Simulation summary

binary-encounter-Bethe (BEB) theory on G0W0 levels//ωB97X-D3(BJ) run on gaseous Mg(NHMe)2, name: bis(methylamido)magnesium (remark: this method missed its lab check) finished: peak total electron-impact ionisation cross-section = 15.1 Å²
binary-encounter-Bethe (BEB) theory on Hartree-Fock orbitals with an ωB97M-V threshold run on gaseous AlMe(SiH3), name: methyl(silyl)aluminium (remark: this method missed its lab check) finished: peak total electron-impact ionisation cross-section = 11.5 Å²
binary-encounter-Bethe (BEB) theory on Hartree-Fock orbitals with an ωB97M-V threshold run on gaseous Sb(NH2), name: amidoantimony (remark: this method missed its lab check; a ground state's spin is unsure) finished: peak total electron-impact ionisation cross-section = 7.55 Å²
binary-encounter-Bethe (BEB) theory on G0W0 levels//ωB97X-D3(BJ) run on gaseous VOF3, name: trifluorooxovanadium (remark: not checked against measurements) finished: peak total electron-impact ionisation cross-section = 7.94 Å², position of the maximum in the electron ionisation cross-section = 116 eV
binary-encounter-Bethe (BEB) theory on G0W0 levels//ωB97X-D3(BJ) run on gaseous SnH3(NH2), name: amidotrihydridotin (remark: this method missed its lab check) finished: peak total electron-impact ionisation cross-section = 8.17 Å²
binary-encounter-Bethe (BEB) theory on Hartree-Fock orbitals with an ωB97M-V threshold run on gaseous GeMe3(CF3), name: trimethyl(trifluoromethyl)germane (remark: this method missed its lab check; its ionization threshold is unsure) finished: peak total electron-impact ionisation cross-section = 15.4 Å²
binary-encounter-Bethe (BEB) theory on G0W0 levels//ωB97X-D3(BJ) run on gaseous ZnMe(nPr), name: methyl(propyl)zinc (remark: this method missed its lab check) finished: peak total electron-impact ionisation cross-section = 15.4 Å²
binary-encounter-Bethe (BEB) theory on G0W0 levels//ωB97X-D3(BJ) run on gaseous GeMe2(OH)2, name: dihydroxydimethylgermane (remark: this method missed its lab check) finished: peak total electron-impact ionisation cross-section = 13.5 Å²